Relaxed structures from a DFT study of Ta on Si's site at the C core of the basal 90° Shockley partial in SiC (P63mc)

They can include metastable forms and reference structures, such as a clean host or a free molecule. Learned potentials proposed many of the starting structures, and made any amorphous part.

The defect in the dipole's cell (C448Si447Ta, charge -1), relaxed in r2SCAN:
896
Lattice="19.5527 -20.1928 -1.5565 17.7566 20.1928 1.5522 0 0 12.3107" pbc="T T T"
Si 8.838 -2.427 -0.051
C 17.583 -17.964 -0.012
Si 19.377 -17.344 -0.006
C 19.459 -15.45 -0.007
Si 15.942 -14.793 -0.01
Si 21.25 -14.828 -0.007
C 15.971 -12.903 -0.011
C 21.286 -12.923 -0.009
Si 14.207 -12.271 -0.012
Si 19.515 -12.289 -0.01
Si 24.855 -12.311 -0.014
C 14.203 -10.397 -0.014
C 19.52 -10.396 -0.012
C 24.865 -10.398 -0.011
Si 12.426 -9.783 -0.015
Si 17.741 -9.763 -0.013
Si 23.084 -9.757 -0.011
Si 28.433 -9.759 -0.013
C 12.406 -7.909 -0.021
C 17.718 -7.87 -0.015
C 23.074 -7.845 -0.011
C 28.441 -7.829 -0.008
Si 8.879 -7.349 -0.03
Si 14.162 -7.269 -0.018
Si 19.486 -7.24 -0.013
Si 24.856 -7.199 -0.009
Si 30.233 -7.203 -0.016
C 8.877 -5.5 -0.048
C 14.115 -5.391 -0.021
C 19.432 -5.35 -0.014
C 24.827 -5.286 -0.005
C 30.258 -5.286 -0.02
Si 5.404 -4.824 -0.009
Si 10.621 -4.837 -0.031
Si 15.859 -4.738 -0.018
Si 21.197 -4.706 -0.014
Si 32.079 -4.687 -0.01
Si 26.616 -4.618 0.03
C 10.593 -2.979 -0.034
C 5.487 -2.946 0.001
C 15.751 -2.847 -0.018
C 21.083 -2.811 -0.018
C 32.16 -2.782 -0.015
Si 3.794 -2.242 0.019
Si 13.952 -2.235 -0.026
Si 19.26 -2.197 -0.016
Si 24.64 -2.117 0.008
Si 30.374 -2.106 -0.029
C 8.801 -0.633 -0.04
C 13.731 -0.351 -0.019
C 19.057 -0.312 -0.014
C 36.012 -0.303 -0.004
C 26.562 -2.684 0.09
C 4.068 -0.354 0.076
Si 6.007 0.195 0.104
Si 27.171 0.536 0.368
Si 9.319 0.22 1.419
Si 25.081 0.532 1.399
C 20.236 -17.982 1.536
C 22.125 -15.47 1.535
C 16.809 -15.431 1.529
Si 23.927 -14.86 1.53
Si 18.589 -14.809 1.53
C 13.327 -12.881 1.528
C 18.625 -12.912 1.529
C 23.957 -12.943 1.527
Si 16.858 -12.279 1.527
Si 22.182 -12.299 1.529
C 11.549 -10.41 1.525
C 16.858 -10.395 1.525
C 22.191 -10.396 1.528
C 27.54 -10.405 1.527
Si 9.772 -9.808 1.524
Si 15.082 -9.77 1.524
Si 20.408 -9.762 1.527
Si 25.76 -9.755 1.527
C 9.761 -7.945 1.515
C 15.057 -7.886 1.519
C 20.389 -7.862 1.526
C 25.761 -7.831 1.53
Si 11.519 -7.309 1.519
Si 16.818 -7.251 1.522
Si 22.165 -7.226 1.527
Si 27.547 -7.187 1.535
C 6.235 -5.488 1.531
C 11.491 -5.443 1.515
C 16.764 -5.366 1.52
C 22.116 -5.331 1.527
C 27.555 -5.267 1.546
Si 8.005 -4.924 1.499
Si 13.224 -4.768 1.517
Si 18.518 -4.723 1.523
Si 23.889 -4.677 1.531
Si 29.382 -4.654 1.533
C 8.021 -3.111 1.466
C 2.882 -2.877 1.549
C 13.139 -2.879 1.521
C 18.403 -2.83 1.521
C 23.774 -2.782 1.532
C 29.453 -2.758 1.533
Si 11.357 -2.28 1.508
Si 16.593 -2.212 1.521
Si 21.936 -2.176 1.526
Si 33.116 -2.172 1.528
C 16.376 -0.327 1.532
C 21.694 -0.294 1.523
C 33.36 -0.279 1.501
Si 14.539 0.288 1.54
Si 19.894 0.327 1.528
Si 35.164 0.336 1.525
Si 29.927 0.395 1.524
C 8.971 2.118 1.499
C 14.385 2.184 1.535
C 19.729 2.22 1.532
C 24.915 2.384 1.548
Si 10.758 2.766 1.524
Si 16.155 2.822 1.533
Si 21.472 2.863 1.534
Si 31.861 2.895 1.545
C 5.258 4.688 1.544
C 10.696 4.672 1.533
C 16.073 4.714 1.537
C 21.4 4.746 1.541
C 31.923 4.781 1.544
Si 7.062 5.313 1.527
Si 12.476 5.322 1.535
Si 17.841 5.354 1.538
Si 23.149 5.4 1.549
Si 28.429 5.458 1.548
C 7.08 7.236 1.536
C 12.449 7.235 1.538
C 17.801 7.25 1.541
C 23.12 7.277 1.547
C 28.428 7.321 1.542
Si 10.659 7.86 1.54
Si 16.016 7.872 1.541
Si 21.342 7.882 1.543
Si 26.652 7.914 1.548
C 10.659 9.779 1.543
C 16.007 9.767 1.544
C 21.327 9.758 1.543
C 26.643 9.772 1.54
Si 14.23 10.406 1.545
Si 19.557 10.393 1.544
Si 24.867 10.379 1.542
C 24.863 12.244 1.54
C 14.25 12.312 1.548
C 19.567 12.282 1.546
Si 16.039 12.931 1.548
Si 21.343 12.892 1.546
C 21.382 14.771 1.549
Si 6.353 -2.381 1.565
Si 27.66 -2.092 1.606
C 11.122 -0.393 1.551
C 1.346 -0.32 1.554
Si 3.164 0.293 1.567
C 3.364 2.187 1.557
C 30.085 2.289 1.558
Si 5.201 2.776 1.552
Si 26.666 2.99 1.6
C 26.668 4.844 1.572
C 16.092 14.824 1.551
Si 17.89 15.449 1.553
C 18.001 17.344 1.559
Si 16.256 17.995 1.555
C 28.156 -0.239 1.736
C 6.729 -0.549 1.816
C 8.236 -0.552 2.643
C 8.875 -5.508 3.045
Si 10.605 -4.828 3.047
C 10.557 -2.936 3.05
Si 8.78 -2.376 2.96
Si 24.682 -2.121 3.04
C 24.413 -0.239 2.996
C 30.82 -0.248 3.014
Si 22.557 0.358 3.041
Si 7.941 2.73 3.019
C 7.955 4.653 3.05
C 17.578 -17.964 3.068
Si 19.373 -17.343 3.073
C 19.456 -15.449 3.071
Si 15.953 -14.78 3.068
Si 21.247 -14.827 3.072
C 15.978 -12.895 3.067
C 21.284 -12.922 3.068
Si 14.21 -12.273 3.068
Si 19.513 -12.289 3.068
Si 24.857 -12.314 3.065
C 14.205 -10.4 3.064
C 19.519 -10.396 3.066
C 24.867 -10.399 3.066
Si 12.429 -9.789 3.061
Si 17.74 -9.764 3.065
Si 23.084 -9.758 3.067
Si 28.433 -9.758 3.067
C 12.412 -7.919 3.053
C 17.716 -7.872 3.062
C 23.075 -7.846 3.066
C 28.441 -7.828 3.075
Si 8.881 -7.356 3.058
Si 14.166 -7.275 3.056
Si 19.485 -7.241 3.064
Si 24.857 -7.2 3.068
Si 30.233 -7.203 3.076
C 14.122 -5.398 3.052
C 19.43 -5.351 3.063
C 24.83 -5.289 3.067
C 30.26 -5.287 3.084
Si 5.396 -4.833 3.079
Si 15.864 -4.74 3.059
Si 21.195 -4.708 3.064
Si 32.086 -4.695 3.075
Si 26.62 -4.621 3.074
C 5.469 -2.959 3.101
C 15.759 -2.848 3.061
C 21.076 -2.816 3.062
C 32.18 -2.8 3.08
C 26.571 -2.688 3.077
Si 3.77 -2.255 3.095
Si 13.963 -2.241 3.063
Si 19.257 -2.199 3.061
Si 30.411 -2.11 3.07
C 3.958 -0.356 3.123
C 13.697 -0.359 3.11
C 19.044 -0.315 3.057
C 35.998 -0.302 3.076
Si 11.821 0.226 3.143
Si 0.505 0.318 3.095
Si 17.241 0.312 3.061
Si 32.564 0.362 3.052
C 6.071 2.124 3.09
C 11.671 2.129 3.083
C 17.075 2.206 3.067
C 22.359 2.244 3.074
C 32.713 2.256 3.077
C 27.53 2.376 3.147
Si 2.497 2.823 3.098
Si 13.458 2.786 3.078
Si 18.828 2.842 3.069
Si 24.074 2.927 3.097
Si 34.49 2.871 3.078
Si 29.28 2.999 3.093
C 13.383 4.687 3.075
C 18.745 4.729 3.075
C 24.034 4.797 3.098
C 29.303 4.851 3.082
Si 9.762 5.284 3.069
Si 15.161 5.337 3.077
Si 20.503 5.371 3.079
Si 25.785 5.442 3.106
Si 31.073 5.438 3.082
C 9.761 7.215 3.077
C 15.125 7.242 3.079
C 20.465 7.258 3.081
C 25.771 7.307 3.091
Si 7.98 7.866 3.077
Si 13.336 7.864 3.08
Si 18.685 7.876 3.08
Si 23.995 7.899 3.085
Si 29.312 7.92 3.082
C 13.333 9.771 3.083
C 18.671 9.762 3.082
C 23.982 9.762 3.081
Si 11.554 10.423 3.083
Si 16.899 10.4 3.082
Si 22.207 10.381 3.082
C 11.567 12.347 3.086
C 16.916 12.297 3.086
C 22.207 12.255 3.084
Si 23.979 12.849 3.081
Si 18.697 12.916 3.086
Si 13.365 12.954 3.085
C 18.748 14.804 3.09
C 13.408 14.854 3.086
Si 20.535 15.423 3.09
Si 15.219 15.468 3.089
C 15.324 17.366 3.09
Si 18.91 17.977 3.099
Si 5.754 0.227 3.176
Si 27.877 0.564 3.442
Si 8.293 0.202 4.375
C 8.039 -3.028 4.536
Si 29.971 0.541 4.472
C 8.789 2.079 4.541
C 20.233 -17.98 4.613
C 22.123 -15.466 4.612
C 16.807 -15.434 4.608
Si 23.925 -14.855 4.609
Si 18.588 -14.81 4.611
C 13.325 -12.889 4.607
C 18.625 -12.913 4.608
C 23.956 -12.94 4.605
Si 16.858 -12.279 4.607
Si 22.181 -12.298 4.607
C 11.552 -10.413 4.602
C 16.859 -10.395 4.605
C 22.191 -10.395 4.606
C 27.539 -10.407 4.604
Si 9.774 -9.817 4.601
Si 15.082 -9.77 4.602
Si 20.409 -9.761 4.605
Si 25.76 -9.755 4.606
C 9.766 -7.96 4.591
C 15.057 -7.887 4.598
C 20.39 -7.86 4.603
C 25.759 -7.83 4.608
Si 11.523 -7.321 4.588
Si 16.819 -7.252 4.6
Si 22.167 -7.224 4.605
Si 27.543 -7.178 4.614
C 6.247 -5.481 4.607
C 11.501 -5.459 4.577
C 16.766 -5.368 4.598
C 22.123 -5.326 4.603
C 27.532 -5.243 4.625
Si 8.011 -4.884 4.575
Si 13.239 -4.792 4.594
Si 18.52 -4.725 4.601
Si 23.9 -4.67 4.603
Si 29.337 -4.603 4.609
C 2.872 -2.874 4.631
C 13.173 -2.913 4.596
C 18.408 -2.833 4.6
C 23.808 -2.767 4.594
C 29.335 -2.629 4.605
Si 11.401 -2.362 4.611
Si 6.356 -2.314 4.634
Si 16.605 -2.214 4.599
Si 21.948 -2.174 4.594
Si 33.126 -2.173 4.61
C 1.348 -0.32 4.646
C 16.411 -0.328 4.601
C 21.697 -0.295 4.569
C 33.359 -0.281 4.608
Si 14.6 0.291 4.608
Si 19.896 0.327 4.585
Si 35.159 0.337 4.619
Si 25.12 0.385 4.595
C 3.368 2.184 4.645
C 14.408 2.185 4.605
C 19.726 2.219 4.605
C 24.961 2.282 4.629
C 30.144 2.391 4.621
Si 10.684 2.682 4.6
Si 5.206 2.774 4.646
Si 16.168 2.826 4.607
Si 21.466 2.862 4.61
Si 31.895 2.937 4.618
C 10.658 4.623 4.611
C 5.259 4.684 4.628
C 16.078 4.717 4.613
C 21.398 4.747 4.617
C 26.666 4.831 4.648
C 31.944 4.809 4.619
Si 7.066 5.296 4.606
Si 12.455 5.298 4.612
Si 17.845 5.356 4.615
Si 23.144 5.412 4.625
Si 28.429 5.447 4.631
C 7.082 7.226 4.614
C 12.438 7.22 4.616
C 17.802 7.251 4.618
C 23.116 7.285 4.624
C 28.428 7.314 4.623
Si 10.655 7.858 4.616
Si 16.017 7.872 4.617
Si 21.34 7.885 4.621
Si 26.653 7.91 4.626
C 10.659 9.777 4.62
C 16.007 9.767 4.62
C 21.325 9.759 4.621
C 26.644 9.768 4.617
Si 14.23 10.407 4.621
Si 19.555 10.393 4.622
Si 24.867 10.375 4.62
C 24.863 12.24 4.618
C 14.249 12.314 4.623
C 19.565 12.281 4.625
Si 16.038 12.931 4.624
Si 21.34 12.889 4.624
C 16.09 14.825 4.627
C 21.376 14.767 4.629
Si 17.887 15.45 4.629
C 17.996 17.347 4.636
Si 16.25 17.995 4.632
Si 27.379 -2.065 4.672
C 6.547 -0.415 4.735
Si 3.169 0.291 4.677
Si 26.672 2.971 4.674
C 11.019 -0.53 4.795
C 26.895 -0.233 4.796
C 9.488 -0.562 5.521
Si 8.961 -2.394 5.996
C 17.582 -17.964 6.145
C 19.459 -15.45 6.15
Si 15.943 -14.794 6.146
C 15.972 -12.904 6.145
C 21.286 -12.923 6.147
Si 14.208 -12.273 6.144
Si 19.515 -12.289 6.146
Si 24.856 -12.314 6.143
C 14.205 -10.4 6.141
C 19.52 -10.395 6.144
C 24.866 -10.399 6.144
Si 12.428 -9.789 6.14
Si 17.741 -9.763 6.143
Si 23.084 -9.758 6.144
Si 28.433 -9.759 6.142
C 12.409 -7.917 6.134
C 17.717 -7.871 6.14
C 23.074 -7.845 6.144
C 28.441 -7.829 6.148
Si 8.881 -7.366 6.125
Si 14.166 -7.277 6.139
Si 19.486 -7.24 6.142
Si 24.856 -7.199 6.146
Si 30.233 -7.203 6.139
C 8.887 -5.524 6.101
C 14.125 -5.402 6.137
C 19.433 -5.35 6.14
C 24.827 -5.286 6.15
C 30.258 -5.286 6.135
Si 10.637 -4.889 6.134
Si 5.395 -4.83 6.142
Si 15.868 -4.744 6.139
Si 21.198 -4.707 6.141
Si 32.079 -4.687 6.145
C 10.647 -3.059 6.135
C 5.462 -2.953 6.145
C 15.772 -2.854 6.14
C 21.085 -2.812 6.136
C 32.161 -2.782 6.14
Si 13.985 -2.248 6.138
Si 19.265 -2.198 6.137
Si 30.374 -2.106 6.127
C 13.8 -0.359 6.147
C 19.068 -0.313 6.135
C 24.234 -0.263 6.098
C 30.642 -0.215 6.079
Si 17.258 0.313 6.139
Si 22.49 0.348 6.121
Si 32.498 0.372 6.126
C 11.702 2.127 6.127
C 17.08 2.206 6.145
C 22.349 2.243 6.145
Si 7.957 2.717 6.123
Si 13.475 2.799 6.137
Si 18.832 2.841 6.147
C 7.962 4.646 6.143
C 13.39 4.695 6.148
Si 9.763 5.285 6.148
Si 15.166 5.342 6.15
Si 19.376 -17.344 6.153
Si 21.249 -14.827 6.152
Si 26.616 -4.618 6.185
C 26.562 -2.684 6.245
Si 3.772 -2.248 6.175
Si 24.64 -2.117 6.163
C 4.026 -0.355 6.236
C 36.005 -0.304 6.153
Si 11.999 0.229 6.177
Si 0.495 0.32 6.173
C 6.099 2.13 6.204
C 32.701 2.258 6.156
C 27.518 2.352 6.225
Si 2.492 2.829 6.178
Si 24.068 2.931 6.151
Si 29.271 2.947 6.175
Si 34.486 2.868 6.161
C 18.747 4.729 6.153
C 24.031 4.799 6.157
C 29.296 4.819 6.168
Si 20.505 5.37 6.157
Si 25.785 5.439 6.18
Si 31.067 5.426 6.16
C 9.762 7.216 6.153
C 15.128 7.244 6.155
C 20.465 7.257 6.159
C 25.771 7.305 6.167
Si 7.98 7.864 6.154
Si 13.337 7.864 6.153
Si 18.686 7.877 6.158
Si 23.994 7.896 6.163
Si 29.313 7.92 6.159
C 13.335 9.77 6.157
C 18.671 9.762 6.16
C 23.982 9.76 6.159
Si 11.556 10.418 6.159
Si 16.898 10.4 6.16
Si 22.209 10.382 6.16
C 11.573 12.336 6.163
C 16.914 12.297 6.163
C 22.211 12.259 6.161
Si 18.695 12.916 6.164
Si 23.986 12.852 6.158
Si 13.367 12.951 6.164
C 13.414 14.85 6.168
C 18.744 14.804 6.168
Si 20.529 15.423 6.17
Si 15.222 15.467 6.168
C 15.33 17.365 6.171
Si 18.902 17.977 6.181
Si 5.901 0.223 6.308
Si 27.171 0.536 6.524
Si 9.427 0.175 7.35
C 8.041 -3.073 7.518
Si 8.014 -4.905 7.617
Si 25.079 0.532 7.555
C 8.992 2.091 7.591
C 20.237 -17.982 7.695
C 22.126 -15.469 7.693
C 16.809 -15.431 7.685
Si 23.93 -14.86 7.69
Si 18.589 -14.809 7.686
C 13.328 -12.882 7.683
C 18.625 -12.912 7.685
C 23.957 -12.943 7.685
Si 16.858 -12.279 7.683
Si 22.182 -12.299 7.686
C 11.55 -10.411 7.682
C 16.859 -10.396 7.681
C 22.191 -10.396 7.684
C 27.541 -10.405 7.681
Si 9.772 -9.812 7.681
Si 15.082 -9.771 7.681
Si 20.408 -9.762 7.683
Si 25.761 -9.755 7.683
C 9.763 -7.951 7.672
C 15.058 -7.888 7.678
C 20.389 -7.862 7.682
C 25.761 -7.831 7.685
Si 11.525 -7.324 7.68
Si 16.82 -7.253 7.68
Si 22.165 -7.226 7.683
Si 27.547 -7.187 7.69
C 6.242 -5.482 7.676
C 11.505 -5.467 7.679
C 16.768 -5.368 7.679
C 22.116 -5.331 7.682
C 27.555 -5.267 7.701
Si 13.235 -4.78 7.675
Si 18.522 -4.725 7.679
Si 23.889 -4.677 7.686
Si 29.382 -4.654 7.688
C 2.874 -2.88 7.705
C 13.168 -2.892 7.677
C 18.413 -2.833 7.678
C 23.774 -2.783 7.687
C 29.453 -2.758 7.688
Si 6.351 -2.384 7.679
Si 11.395 -2.306 7.662
Si 16.611 -2.213 7.68
Si 21.936 -2.176 7.682
Si 33.115 -2.172 7.685
C 11.197 -0.417 7.693
C 1.333 -0.319 7.712
C 16.424 -0.327 7.68
C 21.695 -0.294 7.678
C 33.359 -0.28 7.658
Si 3.145 0.295 7.735
Si 14.617 0.294 7.689
Si 19.896 0.327 7.684
Si 35.162 0.336 7.683
Si 29.927 0.395 7.679
C 3.36 2.19 7.718
C 14.405 2.19 7.679
C 19.729 2.219 7.688
C 30.085 2.289 7.713
C 24.914 2.383 7.703
Si 5.198 2.785 7.721
Si 10.773 2.764 7.663
Si 16.167 2.828 7.684
Si 21.472 2.862 7.689
Si 31.861 2.895 7.7
C 5.256 4.693 7.705
C 10.698 4.671 7.682
C 16.079 4.719 7.689
C 21.4 4.746 7.697
C 26.668 4.844 7.728
C 31.924 4.781 7.699
Si 7.065 5.303 7.681
Si 12.479 5.324 7.689
Si 17.846 5.357 7.692
Si 23.15 5.399 7.704
Si 28.429 5.457 7.703
C 7.082 7.229 7.691
C 12.449 7.236 7.694
C 17.803 7.252 7.695
C 23.12 7.276 7.702
C 28.429 7.32 7.698
Si 10.658 7.86 7.692
Si 16.018 7.874 7.694
Si 21.343 7.882 7.699
Si 26.652 7.911 7.704
C 10.66 9.778 7.697
C 16.008 9.768 7.698
C 21.327 9.758 7.698
C 26.644 9.768 7.696
Si 14.23 10.407 7.698
Si 19.556 10.392 7.699
Si 24.866 10.374 7.697
C 24.863 12.237 7.695
C 14.249 12.312 7.702
C 19.565 12.28 7.702
Si 16.038 12.931 7.703
Si 21.341 12.89 7.701
C 16.09 14.824 7.707
C 21.376 14.767 7.704
Si 17.886 15.448 7.709
C 17.994 17.344 7.716
Si 16.251 17.995 7.711
Si 27.66 -2.093 7.762
Si 26.665 2.989 7.756
C 6.733 -0.556 7.875
C 28.156 -0.239 7.892
C 8.261 -0.588 8.522
Si 8.791 -2.383 9.045
C 17.578 -17.963 9.224
Si 19.373 -17.343 9.23
C 19.456 -15.448 9.227
Si 15.952 -14.78 9.224
Si 21.248 -14.827 9.228
C 15.978 -12.895 9.223
C 21.284 -12.922 9.224
Si 14.209 -12.273 9.223
Si 19.513 -12.288 9.224
Si 24.86 -12.316 9.22
C 14.205 -10.401 9.221
C 19.52 -10.396 9.222
C 24.868 -10.4 9.222
Si 12.43 -9.789 9.221
Si 17.74 -9.764 9.221
Si 23.085 -9.758 9.222
Si 28.433 -9.757 9.222
C 12.413 -7.92 9.217
C 17.716 -7.872 9.219
C 23.075 -7.846 9.222
C 28.441 -7.828 9.23
Si 8.877 -7.345 9.206
Si 14.166 -7.273 9.216
Si 19.486 -7.241 9.22
Si 24.857 -7.2 9.223
Si 30.233 -7.203 9.232
C 8.87 -5.491 9.182
C 14.124 -5.397 9.214
C 19.431 -5.352 9.22
C 24.83 -5.289 9.222
C 30.26 -5.286 9.24
Si 5.399 -4.833 9.224
Si 10.607 -4.828 9.194
Si 15.866 -4.74 9.217
Si 21.195 -4.709 9.22
Si 32.086 -4.695 9.231
Si 26.619 -4.621 9.23
C 5.479 -2.968 9.228
C 10.558 -2.95 9.173
C 15.768 -2.849 9.218
C 21.078 -2.817 9.219
C 32.18 -2.8 9.236
C 26.57 -2.688 9.232
Si 3.782 -2.252 9.239
Si 13.977 -2.232 9.219
Si 19.26 -2.199 9.22
Si 24.681 -2.121 9.196
Si 30.411 -2.11 9.226
C 13.784 -0.346 9.22
C 19.05 -0.315 9.217
C 35.998 -0.302 9.235
C 24.412 -0.239 9.152
C 30.819 -0.248 9.17
Si 11.943 0.243 9.233
Si 17.251 0.313 9.223
Si 22.555 0.358 9.198
Si 32.564 0.362 9.209
C 6.102 2.117 9.237
C 11.706 2.155 9.212
C 17.076 2.207 9.224
C 22.357 2.244 9.231
C 32.713 2.256 9.233
Si 7.975 2.702 9.156
Si 13.479 2.804 9.221
Si 18.829 2.843 9.225
Si 34.489 2.871 9.235
Si 29.28 2.999 9.248
C 7.972 4.639 9.199
C 13.398 4.702 9.227
C 18.746 4.73 9.23
C 29.303 4.851 9.238
Si 9.774 5.291 9.22
Si 15.171 5.346 9.229
Si 20.504 5.371 9.234
Si 31.073 5.438 9.238
C 9.764 7.219 9.23
C 15.131 7.248 9.233
C 20.465 7.259 9.237
C 25.771 7.306 9.247
Si 7.982 7.864 9.231
Si 13.341 7.871 9.233
Si 18.686 7.877 9.235
Si 23.995 7.898 9.242
Si 29.312 7.919 9.238
C 13.335 9.776 9.237
C 18.671 9.763 9.237
C 23.982 9.761 9.237
Si 11.554 10.424 9.237
Si 16.898 10.4 9.238
Si 22.208 10.382 9.238
C 11.567 12.348 9.241
C 16.915 12.297 9.241
C 22.209 12.257 9.238
Si 18.696 12.915 9.242
Si 23.983 12.853 9.233
Si 13.365 12.954 9.24
C 18.745 14.803 9.246
C 13.408 14.854 9.242
Si 20.531 15.421 9.246
Si 15.219 15.468 9.245
C 15.323 17.366 9.248
C 3.976 -0.356 9.259
Si 5.814 0.205 9.299
Si 0.506 0.318 9.256
C 27.53 2.376 9.302
Si 2.5 2.823 9.259
Si 24.073 2.926 9.253
C 24.034 4.797 9.254
Si 25.785 5.442 9.262
Si 18.904 17.977 9.256
Si 27.877 0.564 9.597
Ta 8.791 0.17 10.565
Si 29.971 0.541 10.628
C 9.761 -7.946 10.745
Si 11.519 -7.308 10.747
C 11.49 -5.442 10.736
Si 8.014 -4.868 10.719
Si 13.225 -4.769 10.746
C 8.048 -3.008 10.673
C 13.138 -2.889 10.742
Si 11.35 -2.277 10.723
C 11.095 -0.437 10.695
C 21.695 -0.294 10.728
Si 19.893 0.327 10.747
C 8.905 2.221 10.741
Si 10.758 2.758 10.75
C 20.238 -17.98 10.766
C 22.126 -15.469 10.765
C 16.807 -15.433 10.763
Si 23.93 -14.859 10.76
Si 18.588 -14.81 10.766
C 13.324 -12.888 10.762
C 18.624 -12.912 10.763
C 23.958 -12.943 10.758
Si 16.858 -12.279 10.763
Si 22.182 -12.299 10.761
C 11.549 -10.409 10.759
C 16.858 -10.395 10.761
C 22.192 -10.396 10.761
C 27.54 -10.406 10.758
Si 9.772 -9.808 10.756
Si 15.082 -9.768 10.759
Si 20.409 -9.761 10.76
Si 25.761 -9.754 10.761
C 15.057 -7.885 10.756
C 20.391 -7.86 10.759
C 25.759 -7.829 10.763
Si 16.819 -7.251 10.757
Si 22.168 -7.223 10.76
Si 27.543 -7.178 10.769
C 6.25 -5.472 10.759
C 16.765 -5.367 10.757
C 22.123 -5.326 10.759
C 27.532 -5.243 10.78
Si 18.519 -4.724 10.758
Si 23.901 -4.67 10.759
Si 29.337 -4.603 10.765
C 2.889 -2.872 10.784
C 18.406 -2.832 10.758
C 23.808 -2.767 10.75
C 29.335 -2.629 10.761
Si 6.355 -2.308 10.762
Si 16.602 -2.212 10.759
Si 21.947 -2.174 10.752
Si 33.126 -2.173 10.766
Si 27.379 -2.065 10.827
C 6.577 -0.468 10.797
C 1.365 -0.32 10.799
C 16.409 -0.326 10.764
C 33.36 -0.281 10.764
Si 3.202 0.285 10.825
Si 14.594 0.294 10.764
Si 35.161 0.337 10.776
Si 25.12 0.385 10.751
C 3.385 2.181 10.797
C 14.405 2.191 10.763
C 19.724 2.219 10.763
C 24.961 2.282 10.784
C 30.143 2.391 10.777
Si 5.232 2.759 10.796
Si 16.166 2.828 10.764
Si 21.465 2.862 10.767
Si 31.894 2.938 10.774
Si 26.671 2.971 10.829
C 5.27 4.676 10.783
C 10.693 4.671 10.761
C 16.08 4.719 10.768
C 21.397 4.747 10.773
C 26.666 4.831 10.804
C 31.943 4.81 10.775
Si 7.076 5.288 10.761
Si 12.478 5.324 10.766
Si 17.846 5.357 10.771
Si 23.143 5.413 10.781
Si 28.429 5.447 10.787
C 7.086 7.221 10.767
C 12.449 7.237 10.771
C 17.804 7.252 10.774
C 23.116 7.285 10.78
C 28.428 7.314 10.779
Si 10.659 7.862 10.77
Si 16.019 7.874 10.773
Si 21.34 7.886 10.777
Si 26.653 7.912 10.783
C 10.66 9.78 10.775
C 16.008 9.769 10.776
C 21.325 9.76 10.777
C 26.643 9.77 10.774
Si 14.231 10.409 10.776
Si 19.555 10.393 10.777
Si 24.867 10.378 10.775
C 24.863 12.244 10.772
C 14.249 12.315 10.779
C 19.565 12.281 10.78
Si 16.039 12.932 10.78
Si 21.341 12.89 10.779
C 16.091 14.825 10.783
C 21.378 14.766 10.782
Si 17.888 15.45 10.786
C 17.998 17.347 10.794
Si 16.251 17.995 10.789
C 26.895 -0.233 10.952
C 30.642 -0.215 12.235
C 24.235 -0.263 12.254
Si 11.883 0.237 12.263
Si 0.507 0.319 12.324
Si 17.239 0.313 12.305
Si 22.491 0.349 12.278
Si 32.497 0.372 12.281
C 11.693 2.15 12.289
C 17.072 2.206 12.306
C 22.349 2.243 12.301
C 32.701 2.258 12.312
Si 7.983 2.735 12.309
Si 2.499 2.825 12.327
Si 13.47 2.798 12.299
Si 18.828 2.84 12.305
Si 24.068 2.931 12.306
Si 29.271 2.947 12.331
Si 34.485 2.869 12.316
C 7.971 4.66 12.309
C 13.392 4.698 12.305
C 18.745 4.728 12.31
C 24.031 4.799 12.312
C 29.296 4.82 12.324
Si 9.774 5.297 12.304
Si 15.167 5.342 12.307
Si 20.504 5.37 12.313
Si 25.785 5.44 12.335
Si 31.066 5.427 12.316
C 9.765 7.223 12.309
C 15.13 7.245 12.311
C 20.465 7.257 12.315
C 25.771 7.306 12.323
Si 7.981 7.865 12.308
Si 13.341 7.869 12.311
Si 18.685 7.876 12.314
Si 23.994 7.898 12.319
Si 29.312 7.922 12.315
C 13.336 9.773 12.315
C 18.671 9.762 12.316
C 23.982 9.763 12.315
Si 11.557 10.419 12.315
Si 16.898 10.4 12.316
Si 22.21 10.384 12.315
C 11.573 12.336 12.319
C 16.915 12.298 12.319
C 22.213 12.262 12.317
Si 18.697 12.917 12.319
Si 23.988 12.86 12.313
Si 13.368 12.951 12.32
C 18.749 14.806 12.323
C 13.414 14.85 12.324
Si 20.537 15.426 12.324
Si 15.223 15.467 12.324
C 15.331 17.365 12.328
Si 18.915 17.978 12.335
C 6.138 2.119 12.351
C 27.518 2.352 12.381
